Simulation summary

- Li1 O4 Ti2 (I41/amd), neutral O vacancy, periodic cell with 28 atoms: GFN1-xTB (tight binding) density of states within about 0.4 eV of the Fermi level 0.684 states/eV per atom
- (110)-oriented silver surface (Fm-3m), 8.8-Å-thick slab: DFT (PBEsol) work function 4.28 eV; vs experimental value: work function 4.5 eV (single crystal, (110) face)
- boron arsenide (P63/mmc), 2D sheet, 1-layer slab: HSEsol electron affinity 4.08 eV
- Al4 Nb1 O16 Ta3 (Immm): mBJ mean electron mass 1.42 m_e
- Bi2 Se1 Te1 (P3m1): PBE+D3(BJ) theoretical gap between filled and empty levels 0.074 eV
- Heusler TiCo2Mn (Fm-3m), (110) surface, 8.3 Å film: PW91 (remark: doubtful: it includes the strain energy of another functional's geometry) surface energy 2.16 J/m2
- Al1 N6 Sc5 (P2/m), Se on the N site (site 3 of 4), 1 of 12 replaced: MACE-MPA-0 (machine-learned potential) substitution energy 3.04 eV
- MoSeTe (P-3m1), sheet, 3 layers: DFT (LDA) (remark: doubtful) ionization energy 4.43 eV
- Cd4 S1 Se3 (P-43m), In on the Cd site, 1 of 16 replaced: PET-OMat-S (machine-learned potential) substitution energy 0.34 eV
- Bi1 Sb1 Te3, neutral antisite Bi on the Te sublattice (next to 2 Bi and 1 Sb) in a sheet, periodic cell with 20 atoms: DFT (PBE) height between the outermost atoms 7.697 Å, mean outward shift of the defect site's first shell of neighbours -0.088 Å, largest shift of a host atom 0.114 Å
- (11-20)-oriented Bi1 In2 surface (P63/mmc), 11.0-Å-thick slab: DFT (LDA) (remark: doubtful: it includes the strain energy of another functional's geometry) surface energy 0.50 J/m2
- Ag3 Ca1 (Pm-3m): PW91 energy of formation -0.16 eV/atom